DFT results

CaIn2O4 [Fd-3m, no. 227] by DFT (r2SCAN) → electron effective mass 0.32 mₑ
SrCa2Bi2 [P-3m1, no. 164] by r2SCAN+SOC (remark: doubtful) → electron effective mass 0.59 mₑ
KBaAs [F-43m, no. 216] by DFT (PBEsol) → electron effective mass 0.23 mₑ
La2Al2Se3S [Pm] by vdW-DF-C09 → electron effective mass 0.37 mₑ
Lu2AlGaW2O12 [P-3, no. 147] by mBEEF → electron effective mass 1.28 mₑ
PbMg2ZnSe4 [Pm, no. 6] by DFT (PBEsol) → electron effective mass 0.29 mₑ
Rb3BiSe4 [I-43m] by DFT (r2SCAN) → electron effective mass 0.68 mₑ
Fr3ScF6 [I4/m] by DFT (r2SCAN) → electron effective mass 0.40 mₑ
BaMgTe2 [R3m, no. 160] by DFT (PBEsol) (remark: doubtful) → electron effective mass 0.52 mₑ
CaMgTe2 [R-3m, no. 166] by DFT (r2SCAN) → electron effective mass 0.35 mₑ
LaBiSc2O6 [Imm2, no. 44] by DFT (r2SCAN) (remark: doubtful) → electron effective mass 0.79 mₑ
KYSSe [R3m, no. 160] by LMBJ → electron effective mass 0.72 mₑ
AgInSnTe2Se2 [P1] by DFT (PBEsol) → electron effective mass 0.06 mₑ
RhScAl2S6 [R-3, no. 148] by DFT (PBEsol) → electron effective mass 1.12 mₑ
Sr2SbH [P4/nmm] by TASK → electron effective mass 0.53 mₑ
Ag4HfTe3S [Cm, no. 8] by DFT (LDA) → electron effective mass 0.27 mₑ
Zr2Sn3S4Se6 [P3m1, no. 156] by BEEF-vdW → electron effective mass 0.54 mₑ
In2Al3P4As [Imm2] by DFT (r2SCAN) (remark: doubtful) → electron effective mass 0.34 mₑ
HfZr3SSe7 [P3m1, no. 156] by TM → electron effective mass 0.53 mₑ
Sr5Ca3N4Se [Cm] by DFT (r2SCAN) → electron effective mass 1.30 mₑ
LiZnSbO4 [I-4, no. 82] by TASK → electron effective mass 0.53 mₑ
H2InBr5 [P1] by rVV10 → electron effective mass 0.52 mₑ
MgAl2Se4 [I-42m] by TASK → electron effective mass 0.39 mₑ
AgCoSeS [Cm, no. 8] by MVS → electron effective mass 0.37 mₑ